Simulation summary

We ran PBE+U on Co2 K2 Nb4 O13 in C2/m and found that its maximum spin magnetic moment on a single atom is 2.720 Bohr magnetons. When Eu1 O3 Ti1 in Pm-3m is calculated with PW91, the maximum spin magnetic moment on a single atom is 6.616 Bohr magnetons.